PBEsol on HSE06 geometries predicts that Se on As's site next to a vacancy of Ga in zinc-blende GaAs in F-43m (charge 0, spin 1, about Cs symmetry, nucleus: As with 4 Ga at 2.45 to 2.47 Å, 4.08 Å from the atom with the most spin, mean of 2 alike) (remark: the ground state is unsure; the isotropic part lacks core polarization; in a test radical the isotropic part was over 25% off the all-electron value) has an isotropic ⁷⁵As hyperfine coupling a of 7.51 MHz and an axial ⁷⁵As hyperfine coupling b (A∥ = a + 2b) of 8.23 MHz.